Task: estimate the HSE06 result for Mn on Ga's site next to P on N's site in wurtzite GaN (P63mc) (charge 0, spin 2, about C3v symmetry, nucleus: Mn with 3 N at 1.99 Å and 1 P at 2.24 Å, part of the defect and with the most spin) (remark: not checked against measurements).
Answer: ⁵⁵Mn NQCC (eQV_zz/h) 132 MHz and asymmetry parameter η 0.00